First-principles data

Task: estimate the optB88-vdW//rev-vdW-DF2 result for the elementary step NH3* + * → NH2* + H* on Rh(211) (remark: not checked against measurements).
Answer: ΔE_rxn (species adsorbed separately) -0.32 eV

Q: What does RPBE//rev-vdW-DF2 give for the CH2CCHCCH* fragmentation step giving CH2CCH* + CHC* on an Mo(111) slab (remark: not checked against measurements)?
A: The ΔE_rxn (species adsorbed separately) is -0.86 eV.

Task: estimate the optB88-vdW//rev-vdW-DF2 result for the reaction CH3C(C)C(C)CH2* + O* → CH3C(C)C(C)CH* + OH* on Ru(10-11) (remark: not checked against measurements).
Answer: ΔE_rxn (species adsorbed separately) 0.69 eV

Q: What does rev-vdW-DF2 give for the CH3CO* fragmentation step giving CH3* + CO* on an Pt(111) slab (remark: not checked against measurements)?
A: The ΔE_rxn (species adsorbed separately) is -0.53 eV.

Task: estimate the RPBE//rev-vdW-DF2 result for the reaction CoO(CH2CHCH2)* → CoO* + CH2CHCH2* on Co(0001) (remark: this method puts whole depositions too far uphill).
Answer: ΔE_rxn (species adsorbed separately) 0.41 eV

Q: What does optB88-vdW//rev-vdW-DF2 give for CH3NH* decomposition to CH3* + NH* on an Si-terminated MnP-type RhSi(011) slab with axes labelled so that b < a < c (remark: not checked against measurements)?
A: The ΔE_rxn (species adsorbed separately) is 0.49 eV.

Task: estimate the rev-vdW-DF2 on r2SCAN+rVV10 geometries result for the reaction Si-O + HCl → Si-Cl + H-O of one molecule with one Si-O bond in amorphous SiO2 (at one 1.62 Å bond picked as typical, with the attacked Si bonded to 4 O, and the leaving O to 2 Si at an angle of 140° to the bond) (remark: the same calculation in r2SCAN+rVV10 missed its lab check on reaction energies; a learned potential made the glass; the attacked bond doesn't fully break).
Answer: reaction energy ΔE referenced to the isolated molecule and the bare glass, negative if favorable 1.13 eV

Q: What does r2SCAN+rVV10 give for the etch step (*Si)SiH3 + H(g) → *Si• + SiH4(g) (H• breaking the last Si-Si back bond; once the site has reacted with 2 H2) on H-terminated Si(110) (one H per surface Si atom) (simulation cell of 1.25 nm²) (remark: not checked against measurements; may include the relief of strain in an etched pit)?
A: The energy of reaction for infinitely separated reactants and products is -1.99 eV, the adsorbed product complex energy with respect to the isolated reactants is -2.22 eV and the energy required to desorb the volatile reaction product is 0.23 eV.

Task: estimate the optB88-vdW//rev-vdW-DF2 result for the formation of Ir(acac)* and CH3C(O)CC(CH3)O* from the adsorbed acetylacetonato complex Ir(CH3C(O)CC(CH3)O)(acac) on Ir(111) (acac: acetylacetonate) (remark: this method puts whole depositions too far uphill).
Answer: ΔE_rxn (species adsorbed separately) 0.21 eV

Task: estimate the optB88-vdW//r2SCAN+rVV10 result for the reaction Si(nPr)Cl3 → SiC3H7Cl2* + Cl* (Si(nPr)Cl3 = trichloro(propyl)silane) on amorphous Al2O3 with 7.2 OH per nm² (1.11 nm² cell) (remark: not checked against measurements; one patch of a glass that a learned potential made; other bonds change too; the slab has a lower form).
Answer: ΔE_rxn (separated reactants → adsorbed products, surface annealed) -1.67 eV

Task: estimate the HSE06-D3(BJ)//r2SCAN+rVV10 result for the etch step (*Ge)2(*SiF)GeF → the surface without it + GeF2(g) (GeF2 leaving, with its neighbour's F) on Si0.5Ge0.5(100) 2×1 with a single F bonded to each dimer atom (surface area of 1.22 nm² per cell) (remark: r2SCAN+rVV10 missed its lab check on desorption; for the first to leave a perfect terrace; one random arrangement of the alloy).
Answer: reaction energy to the separated products 4.62 eV and energy of the desorbed gaseous product relative to its adsorbed state 0.83 eV

Task: estimate the rev-vdW-DF2 result for breakdown of CCCCC already adsorbed on Al/Ir-terminated IrAl(110) into CCCC* and adsorbed C (remark: not checked against measurements).
Answer: ΔE_rxn (species adsorbed separately) 0.40 eV

Task: estimate the rev-vdW-DF2 result for the elementary step SiH2F* → SiHF* + H* on Si-terminated MoSi2(10-11) (hexagonal phase) (remark: not checked against measurements; the surface itself rearranges; a pose with a barely broken bond is lower).
Answer: ΔE_rxn (species adsorbed separately) -0.54 eV

Task: estimate the RPBE//rev-vdW-DF2 result for cyclo[CH2CH2CH2CH2CH2]* → cyclo[CH2CH2CH2CH2CH]* + H* on the Si-terminated (111) surface of NiSi2 (remark: not checked against measurements).
Answer: ΔE_rxn (species adsorbed separately) -0.15 eV

Q: What does r2SCAN+rVV10//rev-vdW-DF2 give for RhI3(a) → RhI2(a) + I(a) on RhAl(110)-Al/Rh (remark: this method puts whole depositions too far uphill)?
A: The ΔE_rxn (species adsorbed separately) is -0.27 eV.

Q: What does optB88-vdW//r2SCAN+rVV10 give for the reaction [C4H9O3P]H* + MoF6 → [C4H9O3P]MoF5* + HF at a full inhibitor layer of butylphosphonic acid (bound by BuPO3H2 → PC4H10O3* + ½ H2; 5.6 per nm²), less one molecule per cell, on bare TiN(100) (1.78 nm² cell) (remark: not checked against measurements; other bonds change too)?
A: The reaction energy including product desorption, relative to the separated reactants is -1.75 eV.